DFT results

CO adsorbed on Rh(211) precovered with 5.6 C per nm², 1.07 nm² cell
functional: rev-vdW-DF2
remark: the surface itself rearranges; the layer has a lower arrangement that the search missed
shortest bond from adsorbate C to surface Rh: 2.00 Å
C-O bond length within the adsorbate: 1.17 Å

loss of one H atom from adsorbed HCOOH to the Mo(110) surface, leaving COOH* and H*, at a C$_6$H$_6$ precoverage of 1.7 per nm², periodic surface cell of 1.75 square nanometres
functional: r2SCAN+rVV10//rev-vdW-DF2
remark: the same calculation in rev-vdW-DF2 missed its lab check on clean surfaces' barriers; the barrier may be too high, as the path starts above the reactants' lowest state; any barrier to entering the layer is left out
energy of the transition state relative to the gas-phase reactant: -1.57 eV